At the MACE-MPA-0+D3(BJ) (machine-learned potential) level, ordered LiIn0.75Ga0.25Se2 (R3m) shows a Debye temperature Θ_D from the average sound velocity of 200.0 K.